Simulation summary

Formula  Symmetry  System  Theory  Linear thermal expansion coefficient at room temperature from molecular dynamics with a universal interatomic potential [10⁻⁶/K]
U$_8$C$_7$As$_4$  P2/m, monoclinic  temperature: 1200  PET-OMat, by classical dynamics at 300 K  9.7
Fe$_2$TlKO$_4$  R-3, rhombohedral  temperature: 800  PET-OMat, by classical dynamics at 300 K  22.2
Mn$_2$SrO$_4$  I4$_1$/a, tetragonal  temperature: 1600  PET-OMat, by classical dynamics at 300 K  13.3
Ir$_2$CeB$_2$  Fddd, orthorhombic  temperature: 1200  PET-OMat, by classical dynamics at 300 K  7.3
TlWSbO6  Ima2  temperature: 1200  PET-MAD, by classical dynamics at 300 K  4.4
Zr$_3$Hf$_2$N$_6$  C2/m, monoclinic  temperature: 2400  PET-MAD, by classical dynamics at 300 K  8.4
Cu$_7$S$_8$  R-3m, rhombohedral  temperature: 800  PET-MAD, by classical dynamics at 300 K  11.7
BeW$_2$B$_2$  Immm, orthorhombic  temperature: 1600  PET-MAD, by classical dynamics at 300 K  9.0